DFT results

amorphous SiO$_2$ with 4.1 OH/nm², reaction Ru(tmm)(CO)3 → Ru(tmm)(CO)2* + CO (Ru(tmm)(CO)3 = tricarbonyl(trimethylenemethane)ruthenium) at a full inhibitor layer of benzotriazole (bound by benzotriazole + OH* → C6H4N3* + H2O; 2.1 per nm²), 1.45 nm² cell, gas at 10 Pa / transition-state theory on HSE06-D3(BJ)//r²SCAN+rVV10 (remark: not checked against measurements; an unconfirmed saddle; one patch of a glass that a learned potential made; the slab has a lower form; with estimated vibrations) / common logarithm of the net per-site reaction rate in s⁻¹ at 150 °C, competition from other reactions ignored -19.0 / common logarithm of the net per-site reaction rate in s⁻¹ at 250 °C, competition from other reactions ignored -15.7 / common logarithm of the net per-site reaction rate in s⁻¹ at 350 °C, competition from other reactions ignored -13.4